Simulation summary

With PBEsol, we obtain for a Mn atom occupying a Cu lattice site (site 4 of 4) in intermetallic Pt₃Cu₄Al in R3m, #160 (25% Mn) a DOS near EF (about ±0.4 eV) of 0.693 states/eV per atom, a spin polarization P close to the Fermi level of 5.57 %, a net spin magnetisation per cell of 3.549 μB and a highest spin moment of any atom of 3.283 μB. Calculations on a neutral vacant Ge site (5-fold site) in LaRuGe₃ (lanthanum ruthenium germanide) in I4mm, #107 (25-atom cell) with HSE06 yield a DOS near EF (about ±0.4 eV) of 0.369 states/eV per atom.